First-principles data

Q: What does RPBE ΔSCF on r2SCAN+rVV10 geometries give for a surface Mo atom (bonded to 10 Mo, and to C of the adsorbate; 0.1 Å above the adsorbate-free surface's top heavy atom) beside reacted COS (split into CO (on Mo) and S (on Mo)) on bare Mo(110) surface (coverage 0.89 per nm²) (remark: its lab check passed, but had no case like this; other products may be lower)?
A: The BE(Mo 3d5/2) relative to the Fermi edge with single-line experimental calibration is 227.74 eV and the Mo 3d5/2 binding energy shift relative to the substrate peak is -0.16 eV.